DFT results

formula & space group & functional & remark & energy of mixing from Cu2In2SSe3 and Cu2In2STe3 in the C2 structure [meV/atom] \\
\hline
Cu$_{2}$In$_{2}$STe$_{2}$Se & No. 1 & HSE06 & doubtful: it includes the strain energy of another functional's geometry & 3.811 \\